Calculated properties

Calculations on Sr2ZrSnO6 (space group Fm-3m) with DFT (PBEsol) yield an energy per atom referenced to the P4/mbm structure of 21.22 meV per atom.